Calculated properties

| Formula | Symmetry | System | Functional | Mean electron mass [electron masses] | observed |
|---|---|---|---|---|---|
| β-trisilicon tetranitride | - | +1.5% shear, axes [11-20] and [1-100] | GLLB-SC | 0.42 | Si3N4 (amorphous): electron mass 0.5 m_e (film, approximate value) |
| MgZn7O8 | P3m1 | -2% biaxial strain in the (0001) plane | GGA-PBEsol | 0.17 | - |